DFT results

HSEsol gives spinel cadmium dichromium tetraoxide a ΔHf of -2.11 eV per atom.